Computed values

Within DFT-r2SCAN, hexagonal InTaSe2 (P-6m2, No. 187) is found to have an absorption of a small sphere in water (400 to 700 nm) of 11 μm²/μm³ and an absorption of a small sphere in water (700 to 1350 nm) of 6.9 μm²/μm³.